Crystal, Space group, Case, Method, Remark, Common logarithm of the vacancy content per matrix atom that puts half of the N in N–vacancy complexes at 100 °C, Common logarithm of the vacancy content per matrix atom that puts half of the N in N–vacancy complexes at 400 °C, Common logarithm of the vacancy content per matrix atom that puts half of the N in N–vacancy complexes at 800 °C
vanadium disilicide, P6_222, "bound N–vacancy pair, with the vacancy on the Si site,", RPBE on rescaled r2SCAN geometries, not checked against measurements, -19.4, -11.1, -7.3